Crystal & Symmetry & Case & Method & Remark & Result \\
\hline
4H-SiC & P63mc & Mg on Si's site next to interstitial O, 4H polytype, charge +1, spin 1/2, on the quasi-cubic site of Si, about C1 symmetry, nucleus: Si with 4 C at 1.86 to 1.90 Å, 1.87 Å from the atom with the most spin & DD-PBE0 on HSE06 geometries & - & spin-up minus spin-down electron count in the atom's Voronoi cell 0.005 electrons \\
the gas-phase ligand exchange Ti(CH3)Cl3 + Al(N(CH3)2)3 → Ti(N(CH3)2)Cl3 + Al(N(CH3)2)2(CH3) & - & - & ωB97X-D3(BJ) & - & reaction entropy change ΔS at 298 K and a pressure of 1 bar 24.7 J/(mol K); ΔZPVE from reactants to products 1.5 kJ mol⁻¹ \\
β-Si$_{3}$N$_{4}$ (0001) facet functionalized with OH at 6.0/nm² and NH at 6.0/nm² & - & surface N atom (bonded to 2 H and 2 Si; donating 2 H bonds to O; 1.3 Å below the adsorbate-free surface's top heavy atom) beside intact adsorbed AlMe2Cl, coverage 0.67 per nm² & PBEsol ΔSCF on r2SCAN+rVV10 geometries & its lab check passed, but had no case like this; the surface is metastable, as it has a lower form; a bond of the surface opens & BE(N 1s) relative to E$_{vac}$ of the surface prior to adsorption (single-line experimental calibration) 405.25 eV; N 1s BE shift from the substrate signal 2.34 eV \\
In-Ga-O in the amorphous phase (In:Ga at. ratio 1:5) & - & O atom (bonded to 3 Ga; 3.09 Å from the defect) at interstitial H (charge +1; as a hydroxyl; nearest metals Ga at 2.4 Å, Ga at 2.5 Å, Ga at 2.6 Å, Ga at 2.8 Å and Ga at 3.1 Å) & r2SCAN & not checked against measurements; a learned potential made the glass; includes a lasting rearrangement of the glass; without the cell's charged background, about 0.2 eV higher per unit of positive charge; with the core hole its sign may differ & O 1s BE shift (initial state only) vs. mean O BE of the defect-free film 0.64 eV; defect-induced initial-state shift in the O 1s binding energy of the same atom 0.09 eV \\
Al(CH$_{3}$)$_{2}$Cl* → Al(CH$_{3}$)Cl* + CH$_{3}$* on Cp-precovered (3.0 nm⁻²) Al/Sc-terminated Al$_{3}$Sc(111) & - & 2.03 nm² cell & rev-vdW-DF2 & this method missed its lab check on clean surfaces' barriers; the surface itself rearranges; may include a further rebuilding of the surface; any barrier to entering the layer is left out & transition-state level on the energy profile, with the gas-phase reactant as zero -0.03 eV \\
cyclo[CH$_{2}$CH$_{2}$CH$_{2}$CHCH]* on Al/Cu-terminated η2 CuAl (001) (cell axes b < c < a) & - & - & r2SCAN+rVV10//rev-vdW-DF2 & the same calculation in rev-vdW-DF2 missed its lab check & surface binding energy of the adsorbate, E$_{b}$ (negative if bound) -1.28 eV; ΔE$_{form}$ (ref. CH$_{4}$(g) and H$_{2}$(g)) 4.15 eV \\
gaseous MnO2 & - & name: manganese dioxide & binary-encounter-Bethe (BEB) theory on G0W0 levels//ωB97X-D3(BJ) & not checked against measurements & total electron-impact ionization cross section Q$_{ion}$(12 eV) 0.0966 Å²; total electron-impact ionization cross section Q$_{ion}$(15 eV) 0.714 Å²; total electron-impact ionization cross section Q$_{ion}$(20 eV) 2.06 Å²; total electron-impact ionization cross section Q$_{ion}$(30 eV) 3.93 Å²; total electron-impact ionization cross section Q$_{ion}$(50 eV) 5.78 Å²; total electron-impact ionization cross section Q$_{ion}$(70 eV) 6.45 Å² \\
reaction of W(CH$_{3}$)$_{6}$ with HI to form W(CH$_{3}$)$_{5}$I and CH$_{4}$ in the gas phase & - & - & PW6B95-D3(BJ)//ωB97X-D3(BJ) & the same calculation in ωB97M-V missed its lab check on transition metals' reaction enthalpies & heat of reaction ΔH at 298 K -150.9 kJ mol⁻¹ \\
clean In$_{0.5}$Ga$_{0.5}$As(110) surface & - & etch step *InF + HF(g) → *InF-F + H (on 1 As) (HF splitting its H-F bond; once the site has reacted with 1 HF), 1.46 nm² cell & HSE06-D3(BJ)//r2SCAN+rVV10 & its k-points omit Γ, so the gap may be too wide; the alloy is an ordered stand-in & calculated HOMO–LUMO gap of the thin slab before the step, including surface states 2.01 eV; position of the slab's highest filled level prior to reaction, with the vacuum level set to zero -5.80 eV; lowest unoccupied level of the slab relative to the vacuum level before reaction -3.79 eV \\
amorphous In-Ga-Zn-O (In:Ga:Zn = 1:1:2) & - & O atom (bonded to 1 In and 3 Zn; 3.99 Å from the defect) at interstitial H (charge -1; as a hydroxyl; nearest metals Zn at 2.4 Å, Zn at 2.4 Å, Zn at 2.5 Å, Zn at 2.8 Å and In at 2.9 Å) & LAK on r2SCAN geometries & such values missed their lab check; a learned potential made the glass; it may ionize in a larger cell; metals trap two of the electrons, and in HSE06 such forms are almost never as stable as charge +1; includes a lasting rearrangement of the glass & ¹⁷O QCC (C_Q) 2.91 MHz \\
V_O–F complex near the a-Al$_{2}$O$_{3}$/a-SiO$_{2}$ interface & - & 5.2 Å into the amorphous Al2O3 from interface 1 & TASK & one site in one model; shallow levels aren't counted; includes a wider rearrangement of the stack & most stable defect charge state with the Fermi energy at the amorphous Al$_{2}$O$_{3}$ valence-band edge 1 e; charge state of lowest formation energy at the conduction band minimum of amorphous Al$_{2}$O$_{3}$ -1 e \\
Pca2₁ Hf$_{0.5}$Zr$_{0.5}$O$_{2}$ with an uncompensated oxygen-vacancy concentration of 1.56% of the O sublattice & - & (111) film at -2% biaxial strain, one quasi-random Hf16Zr16O63 cell & r2SCAN & not checked against measurements & calculated band-gap energy (counting any defect levels) 1.71 eV \\